Computed values

Q: What does r²SCAN molecular dynamics give for one impact of a neutral 50 eV Ar atom on pristine Cu(111) (angle to normal: 75°, impact parameters: 1.76 Å and 1.16 Å (two top-layer Cu atoms), slab temperature: 0 K, depth origin: topmost host atom, positive downward) (remark: one trajectory, not a mean)?
A: The projectile kinetic energy at 145.6 fs is 48.21 eV.

Task: estimate the r²SCAN molecular dynamics result for one impact of a neutral 5 eV O atom on SiO2 (amorphous, 1.4 free OH/nm²) (impacting along the normal, in-plane distances 0.34 Å from O (0.6 Å below the top) and 1.46 Å from Si (1.2 Å below the top), at 0 K, when the force on the projectile peaks) (remark: the total energy wasn't well conserved; one trajectory, not a mean; a learned potential made the glass).
Answer: projectile's kinetic energy 1.84 eV

Task: estimate the r²SCAN molecular dynamics result for one impact of a neutral 25 eV Ar atom on hydroxylated monoclinic HfO2(-111), with 2.3 terminal OH and 2.3 bridging OH per nm², after 3.1 exchanges per nm² of OH for Cl (incident along the normal, aimed at a point 0.1 Å from the highest Hf atom, on a line that passes 1.87 Å from O at the top and 0.10 Å from Hf 1.0 Å below the top, slab at 0 K, at the moment of the greatest force on the projectile) (remark: the total energy wasn't well conserved; one trajectory, not a mean).
Answer: projectile's kinetic energy 1.29 eV

Q: What does r²SCAN molecular dynamics give for one impact of a neutral 25 eV F atom on dimerized Si(100) (2×1) with a single Cl chemisorbed on every dimer atom (vertical incidence, aimed 0.1 Å from the highest Si, line passing 0.75 Å from an Cl at z = +1.9 Å and 0.10 Å from an Si at z = 0 (z up from the top), slab 0 K, depth below the host's top atom, negative above) (remark: one trajectory, not a mean)?
A: The projectile kinetic energy at 22.5 fs is 14.54 eV, the projectile kinetic energy at 27.7 fs is 14.17 eV, the projectile kinetic energy at 59.8 fs is 4.29 eV, the projectile kinetic energy at 138.5 fs is 0.94 eV, the projectile kinetic energy at 276.7 fs is 0.87 eV and the projectile kinetic energy at 363.2 fs is 0.16 eV.